According to r²SCAN-D4/SMD//B3LYP-D4, the aqueous cleavage of the Si-N bond of Si(OH)3-NHBH2 (a cluster model of SiBN) by OH⁻ (3 further explicit waters, etchant at 1 mol/L, associative path) (remark: this method missed its lab check; the change with temperature is unreliable; ωB97M-V's Si-N barriers are far below those from measured etch rates) has a log10 of the Eyring rate per bond in s⁻¹ (80 °C, 1 mol/L of etchant) of 1.9.